{"compound": "Ba4ZnFe4O11", "space_group": "I-4, no. 82", "method": "r2SCAN+U", "formation energy [eV per atom]": -2.21}
{"compound": "Bi3Se4Br", "space_group": "P21/m", "method": "HSE06", "calculated direct gap Eg^dir [eV]": 1.55}